Calculated properties

According to r²SCAN+rVV10, Na₂Mg(SO₄)₂·16H₂O in P1̄ has an elastic modulus c44 of 11.1 GPa, an elastic modulus c55 of 12.4 GPa, an elastic modulus c66 of 8.5 GPa, an elastic modulus c14 of -1.2 GPa, an elastic modulus c15 of -0.9 GPa and an elastic modulus c16 of 6.8 GPa.

At the r2SCAN level, Zr₃SiC in Cmcm shows a dNN(Zr–C) of 2.30 Å and a dNN(Zr–Si) of 2.76 Å.